According to RPBE//rev-vdW-DF2, the surface reaction RuH₂(ads) + H(ads) → RuH(ads) + H₂(ads) on Al/Ru-terminated RuAl(110) (remark: this method puts whole depositions too far uphill) has a ΔE_rxn (species adsorbed separately) of 0.21 eV.
According to r2SCAN ΔSCF on r2SCAN+rVV10 geometries, an N atom (in H3N2; bonded to 2 H and N; accepting an H bond from N, donating an H bond to N) of the adsorbed product of the step NH2* + N2H4 → NHNH2* + NH3 on GaN(101̄0) with one NH₂ on each surface Ga atom and one H on each surface N atom (surface coverage 1.01 nm⁻²) (remark: its lab check passed, but had no case like this; the product may have lower forms) has a N 1s core ionization energy (relative to the vacuum level of the surface with no adsorbate, calibrated using one experimental peak) of 403.82 eV, a nitrogen 1s core-electron binding energy shift (ΔCEBE) from the same level in the substrate of 2.75 eV, an initial-state component of the N 1s binding energy shift with respect to the substrate line of 0.87 eV and a final-state relaxation term in BE(N 1s) − BE(substrate N 1s) of 1.88 eV.
According to rev-vdW-DF2 on r2SCAN+rVV10 geometries, the reaction Te-O + HF → Te-F + H-O of one molecule with one Te-O bond in amorphous TeO2 (lowest found in a search over such bonds) (remark: barely checked against measurements; a learned potential made the glass; probably about 0.2 eV too low, to judge by coupled cluster on molecules; the molecule may have easier ways to react) has an E_TS (vs. free gas + empty glass) of -0.29 eV.
At the HSE06 on r2SCAN geometries level, F-43m 3C-SiC with Cd impurities filling 3.12% of the C sites (N_Cd = 1.5×10²¹ cm⁻³) (periodically repeated neutral dopants, lattice constants fixed at the undoped r2SCAN values, no SOC) (remark: not checked against measurements) shows a theoretical average energy above E_V of the second-lowest majority-spin defect band in the gap of 2.17 eV, a theoretical bottom of the second majority-spin impurity band from the bottom of the gap, above the valence-band edge of 1.98 eV, a theoretical upper edge of the second-lowest majority-spin in-gap impurity band relative to the VBM of 2.36 eV, a filling of the second-lowest majority-spin impurity band in the gap of 100 %, a share on Cd of the second-lowest majority-spin impurity band in the gap of 28 % and a proportion of the second-lowest in-gap impurity band localised on the neighbours of Cd (majority spin) of 28 %.